First-principles data

Task: estimate the PBEsol result for single-layer SnS with the SnS structure (uniaxial strain ε = +4% (armchair), other in-plane axis fixed, optimized from a polar initial guess) (remark: not checked against measurements).
Answer: 2D stress along the armchair axis (positive if tensile) 0.87 N/m and 2D stress along the zigzag axis (positive if tensile) 0.74 N/m

Task: estimate the rev-vdW-DF2 result for *MoOCl4 → *MoCl4 + *O on Mo(321) predosed with hydrogen to 10.8 atoms nm⁻² (lateral cell area: 1.11 nm²) (remark: this method missed its lab check on clean surfaces' barriers; it may split as it lands; the barrier may be too high, as the path starts above the reactants' lowest state; the layer rearranges into a higher form than its reference, and a lower one may exist; further bonds break past the saddle).
Answer: activation barrier from the adsorbed reactant 0.36 eV

Q: What does r²SCAN-D4//ωB97X-D3(BJ) give for the gas-phase dissociative electron attachment e⁻ + HfCp(NH2) → Hf(NH2) + Cp⁻ (remark: not checked against measurements)?
A: The thermochemical threshold energy at 0 K is 2.63 eV.

Q: What does optB88-vdW//r²SCAN+rVV10 give for the reaction O-H* + Hf(NMe2)4 → O-Hf(NMe2)3* + HNMe2 (Hf(NMe2)4 = tetrakis(dimethylamido)hafnium) at a full inhibitor layer of bis(dimethylamino)dimethylsilane (bound by SiMe2(NMe2)2 + H* → SiC4H12N* + C2H7N; 2.0 per nm²) on β-Si3N4(0001) with 6.0 OH and 6.0 NH per nm² (1.50 nm² cell) (remark: not checked against measurements; a higher saddle may lie on the way; from a constrained structure, not a true saddle; the slab has a lower form)?
A: The transition-state energy (relative to the separated reactants) is 1.58 eV, the activation barrier (from the adsorbed state) is 2.37 eV and the shift of the transition-state energy by the inhibitor (inhibited less uninhibited surface, each at its best site) is 2.71 eV.

Task: estimate the ωB97X-D3(BJ) result for gaseous Rh(MeCp)(CO) (name: carbonyl(methylcyclopentadienyl)rhodium) (remark: a ground state's spin is unsure).
Answer: zero-point energy 3.259 eV

Q: What does r2SCAN give for a substitutional nitrogen impurity (N_O) in an amorphous oxide of Ga and Zn in the atomic ratio 1:2 (n-type limit (EF at the CBM), ½N2 and ½O2 reservoirs, O site with pre-defect bonds to Zn of 1.90, 1.92, 1.95 and 2.04 Å) (remark: a learned potential made the glass; not checked against measurements, and a related check on crystals missed; one site in one model)?
A: The formation energy (charge +1) is 6.14 eV and the formation energy (charge -1) is 3.90 eV.

Task: estimate the DD-PBE0 on HSE06 geometries result for the tantalum interstitial (Ta_i) in Si (charge 0, spin 1/2, about C3v symmetry, nucleus: Si with 4 Si at 2.32 to 2.40 Å and 1 Ta at 2.52 Å, 2.52 Å from the atom with the most spin) (remark: sensitive to the k-mesh).
Answer: net spin on the atom (in its Voronoi cell) 0.024 electrons

Q: What does LDA on r²SCAN+rVV10 geometries give for an MFM capacitor at 0 V (ferroelectric: Pca21 HfO2 (111), both electrodes: Pt (111)) (6 cation monolayers, single-domain state, abrupt contacts to face-centred cubic Pt strained onto the film, P defined relative to centrosymmetric cubic fluorite) (remark: the same calculation in HSE06 missed its lab check; an electrode reconstructed)?
A: The electron barrier (interface that the polarization points away from) is 2.28 eV, the electron barrier (interface that the polarization points toward) is 2.38 eV, the hole barrier (interface that the polarization points away from) is 2.01 eV and the hole barrier (interface that the polarization points toward) is 1.91 eV.

Q: What does r²SCAN+rVV10 give for the reaction Si-CH3 + HF → Si-F + CH4 of one molecule with one Si-CH3 bond in porous low-k organosilicate glass (SiCOH) with two methyl groups per three Si atoms (simulated as Si27C18O45H54) (at one 1.84 Å bond picked for a low product, with the attacked Si bonded to 3 O and 1 C, and the leaving C to 3 H and 1 Si at angles of 109°, 111° and 113° to the bond, before the molecule comes) (remark: the glass is a bond-switching model)?
A: The Bader charge of the attacked Si is 3.15 e and the Bader charge of the leaving C is -0.76 e.

Q: What does r²SCAN+rVV10 on rev-vdW-DF2 geometries give for an ordered monolayer of the thiol C12H26S (R-SH → RS* + ½ H2, R = dodecyl) on clean tungsten (110) surface (remark: this kind of calculation missed its lab check)?
A: The packing density with the lowest energy per molecule (out of 3.54, 4.04 and 4.72) is 4.04 molecules/nm².

Task: estimate the PBEsol result for La3Pt4 (space group R-3) (r2SCAN structure).
Answer: mean Fermi velocity 3.65 ×10⁵ m/s

Q: What does r²SCAN with semicore states give for an O atom (bonded to 2 In, 1 Ga and 1 Zn at 1.87 to 2.26 Å) in amorphous indium gallium zinc oxide with an atomic ratio of In:Ga:Zn = 2:1:2 (defect-free, melt-quenched sample 3) (remark: such values missed their lab check; a learned potential made the glass)?
A: The quadrupole coupling C_Q of ¹⁷O is 2.97 MHz.

Task: estimate the scalar-relativistic r²SCAN result for the oxygen–mercury neutral-atom pair in isolation (lowest-lying state found, measured from the free-atom dissociation limit) (remark: not checked against measurements).
Answer: interaction energy (0.2 Å apart) 10009.8 eV, interaction energy (0.25 Å apart) 6206.8 eV, interaction energy (0.3 Å apart) 4013.8 eV, interaction energy (0.35 Å apart) 2694.0 eV, interaction energy (0.4 Å apart) 1880.4 eV and interaction energy (0.45 Å apart) 1352.1 eV

Q: What does optB88-vdW//rev-vdW-DF2 give for BH2N(C(CH3)(NCH(CH3)2))(CH(CH3)2)* on Cu(111) (remark: the same calculation in rev-vdW-DF2 missed its lab check on binding energies)?
A: The harmonic free energy of adsorption at 10 Pa (200 °C) is 0.41 eV, the harmonic free energy of adsorption at 10 Pa (300 °C) is 0.73 eV and the harmonic free energy of adsorption at 10 Pa (400 °C) is 1.05 eV.

Task: estimate the PBEsol result for wurtzite ZnO alloyed with Mg at 66.7% of the cation sites ((0001) growth plane, -3% biaxial strain, disorder represented by a single quasi-random Mg32Zn16O48 supercell) (remark: not checked against measurements).
Answer: electromechanical coupling kt² 7.9 %

Task: estimate the rev-vdW-DF2 result for CH2C(O)CHC(CH2)O adsorbed on Ru(10-11) (remark: this method missed its lab check).
Answer: formation energy (against CH4(g), H2O(g) and H2(g)) 3.24 eV

Task: estimate the HSE06-D3(BJ)//r²SCAN+rVV10 result for the reaction La(CO)* + 3 Cl* → La vacancy + LaCl3(CO)(g) at a top La atom (originally bonded to 8 Cl) on LaCl3(10-10) (1.96 nm² cell) (remark: not checked against measurements).
Answer: desorption energy of the etch product 5.10 eV

Q: What does optB88-vdW//r²SCAN+rVV10 give for methoxo(methyl)bis(methylcyclopentadienyl)hafnium adsorbed on amorphous Al2O3 with 7.2 OH per nm² (2.22 nm² cell) (remark: not checked against measurements; includes a rearrangement of the surface; one patch of a glass that a learned potential made; the slab has a lower form)?
A: The molecular adsorption energy (negative if bound) is -1.53 eV.

Q: What does optB88-vdW//rev-vdW-DF2 give for SiI3CH3* → SiI2CH3* + I* on the Si-terminated NbSi2(10-12) surface (remark: not checked against measurements; an adsorbed state has a lower form, perhaps behind a barrier)?
A: The reaction energy (each species adsorbed separately) is -1.36 eV.

Q: What does transition-state theory on r²SCAN+rVV10 (no better than guessing on published processes) give for the initial uptake of bis(cyclopentadienyl)dihydridomolybdenum after the inhibitor acetylacetone (enol) (100 Pa; a full layer wherever it stays) on bare TiN(100) vs. amorphous SiO2 (4.1 OH nm⁻²) (under 10 Pa of precursor) (remark: this method missed its lab check on sticking probabilities; first steps on ideal surfaces, not a film's selectivity; one patch of a glass that a learned potential made; the slab has a lower form; this approach missed its lab check on selectivity; uptake on SiO2 may be too high; uptake on TiN(100) may be too low)?
A: The log10 of the uptake rate on TiN(100) over that on SiO2 (350 °C) is -35.9.

Task: estimate the CCSD(T)//ωB97X-D3(BJ) result for the gas-phase dissociative electron attachment e⁻ + SO2F → SO2 + F⁻ (remark: not checked against measurements).
Answer: thermochemical threshold energy at 0 K -1.64 eV

Q: What does r²SCAN+rVV10 give for the reaction Al-O + H2O → Al-OH + H-O of one molecule with one Al-O bond in amorphous Zr2Al2O7 (at one 1.79 Å bond picked for a low product, with the attacked Al bonded to 4 O, and the leaving O to 2 Al and 1 Zr at angles of 112° and 135° to the bond, in the product) (remark: a learned potential made the glass; other bonds change too; the molecule falls apart with no barrier; the attacked bond doesn't fully break)?
A: The distance from the attacked Al to the leaving O is 1.87 Å, the distance from the attacked Al to the molecule's O is 1.96 Å, the distance from the molecule's O to the transferred H is 3.37 Å and the distance from the leaving O to the transferred H is 0.98 Å.

Q: What does r²SCAN+rVV10 give for an antipolar o-HfO2 (010) film (Pbca, freestanding, 6 cation layers thick) (orientation given in the axes of a 10.0 × 5.2 × 5.0 Å cell, both faces clean) (remark: not checked against measurements)?
A: The mean cation Bader charge in cation layer 1 (counted from the surface, mean of both faces) is 2.57 e, the mean cation Bader charge in cation layer 2 (counted from the surface, mean of both faces) is 2.65 e and the mean cation Bader charge in cation layer 3 (counted from the surface, mean of both faces) is 2.66 e.

Q: What does r²SCAN-D4/SMD//B3LYP-D4 with 12 explicit outer waters give for the aqueous equilibrium [Ge(OH)4] + H4SiO4 ⇌ [Ge(H3SiO4)(OH)3] + H2O (ligand, in any protonation state: silicate) (remark: not checked against measurements, and ωB97M-V/SMD's mean absolute error on binding constants is 1.8 log units)?
A: The log10 of the equilibrium constant at 25 °C is 0.5.